First-principles data

LiNbRuGe [F-43m], in the LiNbRuSi lattice / PET-OMat-S+D3(BJ) (machine-learned potential) / Hill shear modulus: 99.38 GPa / Hill Young's modulus E_H: 258.3 GPa / elastic stiffness constant C11: 296.3 GPa / elastic stiffness constant C12: 174.3 GPa / elastic stiffness constant C44: 137.8 GPa / ν_VRH: 0.300
Sn3CdS4 [Pm-3m], under biaxial strain of -2.4% in the (001) plane, other dimensions fixed / revTPSS / average DOS within approximately ±0.2 eV of the Fermi level: 0.150 states/eV per atom
SrCaO2 [P-3m1] / DFT-PBEsol / static k value: 14.8
V8CrRe [C2/m] / DFT-HSE06 (remark: doubtful: it relaxed to a cell whose proportions differ from the given one's by over 8%) / computed band gap E_g: 0.00 eV
NbSCl2 [C2] / TASK (remark: doubtful) / average electron effective mass: 2.00 m₀
TiPdSi [P4/nmm] / DFT-HSE06 / average DOS within approximately ±0.2 eV of the Fermi level: 0.534 states/eV per atom
BeMnTe2 [I-42d] / HLE17 / average electron effective mass: 2.28 m₀
MnVRh10 [Imm2] / SevenNet-0 (machine-learned potential) (remark: not the ground state) / Hill shear modulus: 52.96 GPa / Hill Young's modulus E_H: 146.9 GPa / ν_VRH: 0.387 / speed of sound (longitudinal, polycrystalline): 5.062 km s⁻¹ / shear sound speed (polycrystalline): 2.176 km s⁻¹ / elastic Debye temperature θ_D: 303.4 K
Ta2Co9Ni [P4/mmm] / HISS (remark: doubtful: the cell isn't fully relaxed) / magnetic moment per atom: 1.09 μB per atom
Co4PdSi5 [P4/m] / SOGGA / magnetic moment per atom: 0.10 μB per atom
CoPdAs [P4/nmm], on the lattice of CoCuAs / r2SCAN-L / computed band gap E_g: 0.00 eV
alpha-SnSe / LDA (VWN) / directional harmonic mean hole mass ⟨1/m_h*⟩⁻¹: 0.301 m₀ [experiment: hole mass = 0.15 m_e (orthorhombic, distorted NaCl)]
NiSe2 [C2/m], +1.2% (001) biaxial strain / PBEsol+DMFT / largest lasting magnetic moment of any d shell in the paramagnetic regime: 0.195 μB / largest equal-time local magnetic moment of any d shell: 1.091 μB / mass enhancement m*/m: 1.289
CuAu-ordered In0.5Ga0.5P [P-4m2], under biaxial strain of +2.4% in the (001) plane, other dimensions fixed / DFT-PBEsol / directional harmonic mean hole mass ⟨1/m_h*⟩⁻¹: 0.130 m₀ / E(ε) − E(0): 12.38 meV atom⁻¹ / ⟨σ_∥⟩ (tension positive): 3.572 GPa
TiTaCo [Fmmm] / AM05 / average DOS within approximately ±0.2 eV of the Fermi level: 1.149 states/eV per atom
ordered Ga0.8Al0.2P [I-4m2] / TASK / median optical transition energy E_med: 5.676 eV